{"formula": "CuSc3O5", "sg": "Pbam", "xc": "r²SCAN+U", "B_0 [GPa]": 155}
{"formula": "MnScO3", "sg": "P63cm", "xc": "r²SCAN+U", "B_0 [GPa]": 188}
{"formula": "LaFe6Pt2TlSb24", "sg": "R-3", "xc": "r²SCAN", "B_0 [GPa]": 95}
{"formula": "FeF4", "sg": "R-3c", "xc": "r²SCAN+U", "B_0 [GPa]": 25}